* ScO2 in C2/m: optB88-vdW average volume per atom 10.7 Å³/atom
* Ti-Mo compound TiMo7 in P4/mmm: r2SCAN phonon-limited basal-plane resistivity at 300 K 6.532 μΩ-cm, c-axis ρ_e-ph at 300 K 6.945 μΩ-cm, electron-phonon coupling constant λ 0.282, conduction-electron mean free path at 300 K 14.50 nm
* Sr-Mg-Bi compound SrMg2Bi2 in I4/mmm, +1% isotropic strain within the (001) plane: PBEsol theoretical energy band gap 0.00 eV
* Mg-Pt-Ga compound MgPt2Ga in I4/mmm: r2SCAN D(E) averaged from about 0.2 eV below to about 0.2 eV above E_F 0.198 states/eV per atom, Fermi-surface average of v_F 11.49 10⁵ m/s, direction-averaged Drude plasma frequency 6.994 eV, in-plane Drude plasma frequency 5.400 eV, c-axis Drude plasma frequency 9.404 eV, (ρλ)_avg over directions 12.29 10⁻¹⁶ Ω m²
* Sr-Ir-Cu-Zn compound SrIrCuZn in R3m, uniaxially strained by -0.5% along [1-100]: HSE06 D(E) averaged from about 0.2 eV below to about 0.2 eV above E_F 0.346 states/eV per atom, Fermi-surface average of v_F 6.105 10⁵ m/s, strain-induced change in total energy 0.231 meV per atom, uniaxial normal stress (compression negative) -0.611 GPa
* Heusler ScCo2Sn, (001) in-plane biaxial strain of +3%, no out-of-plane cell relaxation: PET-OMat-S (machine-learned potential) softest optical mode frequency at q = 0 (negative if unstable) 161.6 cm⁻¹
* Rh-Ir compound Rh3Ir in Pm-3m, uniaxially strained by +1.5% along [001]: optB88-vdW D(E) averaged from about 0.2 eV below to about 0.2 eV above E_F 1.365 states/eV per atom, Fermi-surface average of v_F 4.818 10⁵ m/s, strain-induced change in total energy 3.215 meV per atom, uniaxial normal stress (compression negative) 4.854 GPa
* titanium platinum lead silicide (Ti2Pt2PbSi) in P-4m2: PBEsol (remark: without LO-TO splitting) highest phonon wavenumber at q = 0 (without LO–TO splitting) 316 cm⁻¹
* lithium scandium niobium oxide (LiSc2NbO6) in R3, +3% isotropic strain within the (0001) plane: PBEsol0+SOC theoretical energy band gap 6.09 eV
* In3Al2N4As in R3m, -2% isotropic strain within the (10-10) plane: HSE06 theoretical energy band gap 0.00 eV
* scandium aluminum nitride (ScAlN2) in R-3m, uniaxially strained by -2.4% along [11-20]: r2SCAN theoretical energy band gap 1.13 eV
* magnesium cadmium selenide (MgCd3Se4) in P-43m: r2SCAN average volume per atom 28.2 Å³/atom
* scandium lithium telluride (ScLiTe2) in R3m: PBEsol (remark: doubtful) average high-frequency dielectric constant 9.715, polarization-averaged long-wavelength refractive index 3.117
* CaHfN2 in I-42d: PBEsol electron band mass 0.49 m_e
* TiAuAg2 in I4/mmm: PET-OMat-S (machine-learned potential) formation enthalpy -0.07 eV/atom
* BaPbSn2F8 in Imm2: r2SCAN low-frequency dielectric constant 16.4
* tantalum niobium vanadium carbide (TaNbV2C2) in P3m1: PBEsol (remark: without LO-TO splitting) highest phonon wavenumber at q = 0 (without LO–TO splitting) 667 cm⁻¹
* A15 Mo3Sn: r2SCAN average volume per atom 16.5 Å³/atom
* SrPt2Hg3 in P6/mmm: PBEsol D(E) averaged from about 0.2 eV below to about 0.2 eV above E_F 0.408 states/eV per atom
* Sc3BSn in Pm-3m: PBEsol bulk elastic modulus 89 GPa
* rubidium silver gold selenide (RbAgAu2Se2) in C2/m: r2SCAN+D3(BJ)-ATM theoretical energy band gap 1.52 eV
* KAgCdSeS in P-1: r2SCAN electron band mass 0.38 m_e
* Ta-Nb compound Ta4Nb3 in I4/mmm: HSE06 formation enthalpy 0.00 eV/atom
* strontium cadmium oxide (SrCdO2) in R-3m: PBEsol theoretical lowest direct band-gap energy E_dir 2.203 eV
* barium calcium lithium phosphide (BaCaLi2P2) in P-3m1: PBEsol bulk elastic modulus 48 GPa
* BaSrNCl in R3m: PBEsol (remark: without LO-TO splitting) highest phonon wavenumber at q = 0 (without LO–TO splitting) 380 cm⁻¹
* manganese gallium sulfide in I-4, +1.5% isotropic strain within the (001) plane: PBEsol magnetic moment per atom 0.71 μB/atom
* cesium lanthanum selenide (CsLaSe2) in R-3m: r2SCAN unit cell dimension a 4.485 angstrom, c 25.13 angstrom, ρ 4.891 g/cc, ⟨d_NN⟩ 3.198 angstrom
* lanthanum gold oxide (LaAuO2) in R-3m, P = 8 GPa: HSE06 theoretical lowest direct band-gap energy E_dir 3.698 eV
* GaAlBP3 in P3m1, -0.75% isotropic strain within the (0001) plane: evGW0@r2SCAN theoretical energy band gap 1.76 eV
* Ru-In compound RuIn3 in P4_2/mnm, -2.4% isotropic strain within the (110) plane: PBEsol average volume per atom 21.4 Å³/atom
* BaAuZn2Ga in Imm2, at 2 GPa: r2SCAN+SOC average volume per atom 21.6 Å³/atom